When antifluorite dipotassium selenide is calculated with r²SCAN+rVV10 and r²SCAN, the electron polaron coupling constant α is 2.06, the electron polaron stabilization energy is 46 meV, the electron polaron effective mass is 0.49 m_0, the Fröhlich α (holes) is 10.9 and the mean energy of the longitudinal polar phonons is 21 meV.
When Ag3NaS2 in Fd-3m, cubic is calculated with r2SCAN meta-GGA, the phonon cutoff frequency is 308 cm⁻¹, the maximum longitudinal phonon frequency at the Gamma point is 304 cm⁻¹, the ⟨ωph⟩ is 130 cm⁻¹, the Debye temp. (from avg. phonon frequency) is 250 K, the largest phonon band gap is 30 cm⁻¹ and the zero-point energy (ZPE) is 24.2 meV/atom.
We ran r2SCAN meta-GGA on NS3Tb3 in Pnma, orthorhombic (600 K) and found that its median heat-carrier speed in the least thermally conductive direction is 1.7 km s⁻¹ and its median lifetime of heat-carrying phonons along the direction of lowest thermal conductivity is 10 ps.
When Cu2O10Se2Tl in C2/m, monoclinic is calculated with r2SCAN meta-GGA (remark: has imaginary modes), the minimum phonon frequency (negative if imaginary) is -239 cm⁻¹.